WNb3 (P4/mmm), +1.6% biaxial strain in the (100) plane, other dimensions held
functional: PW91
D(E) averaged from about 0.2 eV below to about 0.2 eV above E_F: 1.197 states/eV per atom
energy relative to the unstrained structure: 11.12 meV atom⁻¹
mean in-plane normal stress in the tension-positive convention: 6.240 GPa

3R-WS2, uniaxial strain ∥ [11-20]: -1.6%
functional: HSE06@PBE
computed min. direct gap: 2.550 eV
measured: unstrained WS2 (3R, R3m): smallest direct gap = 2.06 eV (77 K, A exciton transition energy, exciton binding not added)